We ran HSE06 on CoPt2Ni(11-20) surface (space group R-3m, #166) (4.0 Å thick film) and found that its calculated band gap Eg is 0.00 eV.
We ran HSE06 on CrAu8 (space group I4/mmm, #139) and found that its calculated band gap Eg is 0.00 eV.
We ran HISS on Sr2PtZn(100) surface (space group P21/m, #11) (11.5 Å thick film) and found that its calculated band gap Eg is 0.00 eV.
We ran HSE06 on BeZnTe2 (space group Pmc21) and found that its calculated band gap Eg is 2.40 eV.
We ran PBEsol on Mg2Cr2O7 (space group C2/m) and found that its calculated band gap Eg is 0.42 eV.
We ran HSE06 on ordered CdS0.5Se0.5(100) surface (space group Pmmn, #59) (7.8 Å thick film) and found that its calculated band gap Eg is 1.00 eV.
When the (010) surface of BiIn2GaS6 (space group P21/m) (3.8 Å film) is calculated with PBEsol, the calculated band gap Eg is 2.39 eV.
When the (10-11) surface of BaFe2H6 (space group P6/mmm) (12.3 Å film) is calculated with HISS, the calculated band gap Eg is 0.00 eV.
When BaCaNi4Ge2(11-20) surface (space group P-6m2, #187) (6.1 Å thick film) is calculated with HSE12s, the calculated band gap Eg is 0.00 eV.
We ran r²SCAN on Sc3Ru2Co(010) surface (space group Cmmm, #65) (13.3 Å thick film) and found that its calculated band gap Eg is 0.00 eV.
When Y2CoZn(110) surface (space group P4/mmm, #123) (7.2 Å thick film) is calculated with HSEsol, the calculated band gap Eg is 0.00 eV.
When MoCr3Rh4(100) surface (space group I4/mmm, #139) (5.6 Å thick film) is calculated with PBEsol+DMFT (remark: not the ground state), the calculated band gap Eg is 0.00 eV.